Q: What does r2SCAN give for the Zr-Zn-Sn compound Zr3Zn4Sn2 in #12?
A: The minimum Zn–Zn interatomic distance is 2.41 Å, the NN Zn–Sn separation is 2.64 Å and the NN Zr–Zn separation is 2.86 Å.

Task: estimate the r2SCAN result for Ca2Pd4AgSb3 (calcium palladium silver antimonide) in #115.
Answer: NN Pd–Sb separation 2.54 Å, NN Pd–Ag separation 2.67 Å and NN Ca–Sb separation 3.41 Å

Task: estimate the r2SCAN result for the Cr-Ni-Rh compound Cr2Ni6Rh in #69.
Answer: minimum Ni–Ni interatomic distance 2.44 Å and NN Cr–Rh separation 2.52 Å

Q: What does r2SCAN give for the Ca-Rh-Pd compound Ca4RhPd in #15?
A: The NN Ca–Rh separation is 2.87 Å and the NN Ca–Pd separation is 2.95 Å.

Q: What does r2SCAN+rVV10 give for K3NaTl2Cl6 in C2/m?
A: The NN Na–Cl separation is 2.93 Å, the NN K–Cl separation is 3.04 Å and the NN Tl–Cl separation is 3.14 Å.

Task: estimate the r2SCAN result for the Y-Fe-Al compound YFe5Al in #62.
Answer: minimum Fe–Fe interatomic distance 2.42 Å, NN Fe–Al separation 2.67 Å and NN Y–Fe separation 2.90 Å

Q: What does r2SCAN give for the Zr-Pt-Sn compound ZrPt9Sn2 in #123?
A: The minimum Pt–Pt interatomic distance is 2.82 Å, the NN Zr–Pt separation is 2.82 Å and the NN Pt–Sn separation is 2.84 Å.

Task: estimate the r2SCAN result for Th2ScB6C3 in #191.
Answer: NN B–C separation 1.51 Å, NN Sc–B separation 2.54 Å and NN Th–C separation 2.62 Å

Task: estimate the r2SCAN result for the Sr-Au-Sn compound Sr2Au15Sn2 in #166.
Answer: minimum Au–Au interatomic distance 2.80 Å, minimum Sn–Sn interatomic distance 2.82 Å and NN Sr–Au separation 3.32 Å

Task: estimate the r2SCAN result for SrGeN2 in #61.
Answer: NN Ge–N separation 1.86 Å and NN Sr–N separation 2.55 Å

Q: What does r2SCAN+rVV10 give for Na4Y3UTe8 in R-3m?
A: The NN Y–Te separation is 3.09 Å, the NN U–Te separation is 3.15 Å and the NN Na–Te separation is 3.18 Å.

Task: estimate the r2SCAN result for YbRhB4 (ytterbium rhodium boride) in #55.
Answer: minimum B–B interatomic distance 1.73 Å, NN Rh–B separation 2.23 Å and NN Yb–B separation 2.60 Å

Q: What does r2SCAN give for the Rh-Zn-In compound Rh6ZnIn5 in #65?
A: The NN Rh–In separation is 2.70 Å and the NN Rh–Zn separation is 2.71 Å.

Q: What does r2SCAN+rVV10 give for RhF4 in Cmmm?
A: The NN Rh–F separation is 1.86 Å.

Q: What does r2SCAN give for Hf2CuAs (hafnium copper arsenide) in #11?
A: The NN Cu–As separation is 2.41 Å and the NN Hf–Cu separation is 2.70 Å.

Task: estimate the r2SCAN result for the Sc-Mg-Zn compound ScMg4Zn7 in #156.
Answer: minimum Zn–Zn interatomic distance 2.53 Å, NN Mg–Zn separation 2.70 Å, NN Sc–Zn separation 3.01 Å and minimum Mg–Mg interatomic distance 3.06 Å

Task: estimate the r2SCAN+rVV10 result for C8H10Br2CdN6O2 in #2.
Answer: NN Cd–Br separation 2.62 Å

Task: estimate the r2SCAN result for the Ba-Ag-In compound Ba5AgIn4 in #123.
Answer: NN Ba–Ag separation 3.62 Å and NN Ba–In separation 3.64 Å

Q: What does r2SCAN give for Eu2Au3In4 in P-62m?
A: The NN Au–In separation is 2.68 Å and the NN Eu–Au separation is 3.07 Å.

Q: What does r2SCAN+rVV10 give for C13H12Cl3N3Zn in P-1?
A: The NN N–H separation is 1.01 Å, the NN H–C separation is 1.08 Å, the NN N–C separation is 1.34 Å, the minimum C–C interatomic distance is 1.36 Å, the NN N–Zn separation is 2.09 Å and the NN H–Cl separation is 2.11 Å.

Q: What does r2SCAN give for iron distannide (FeSn2) in #70?
A: The minimum Fe–Fe interatomic distance is 2.69 Å and the NN Fe–Sn separation is 2.80 Å.

Q: What does r2SCAN give for WFe2Ni in P4/mmm?
A: The minimum Fe–Fe interatomic distance is 2.55 Å and the NN W–Ni separation is 2.55 Å.

Q: What does r2SCAN give for the Hf-Ru-Ga compound HfRu6Ga5 in #65?
A: The NN Ru–Ga separation is 2.56 Å and the NN Hf–Ru separation is 2.69 Å.

Q: What does r2SCAN give for PbHF3 in P21/m?
A: The NN H–F separation is 1.04 Å and the NN Pb–F separation is 2.50 Å.